compound; space group; system; method; remark; interatomic distance of the most elongated Ga-O neighbor pair at 17.5% applied shear strain [Å]; interatomic distance of the most elongated Ga-O neighbor pair at 21% applied shear strain [Å]; interatomic distance of the most elongated Ga-O neighbor pair at 22.8% applied shear strain [Å]; interatomic distance of the most elongated Ga-O neighbor pair at 24.5% applied shear strain [Å]
Ga2O3; R-3c; corundum-type structure, in shear on (0001) along [-1100], other stresses relaxed; r2SCAN; past the first instability in r2SCAN; 2.395; 2.487; 2.541; 2.592